Computed values

We ran PBEsol on Al3BP3As in Pmm2 and found that its calculated smallest direct gap is 0.587 eV. We ran HSE12s on GaBP2 in P3m1 (+1.5% equibiaxial strain in (0001)) and found that its calculated smallest direct gap is 1.072 eV.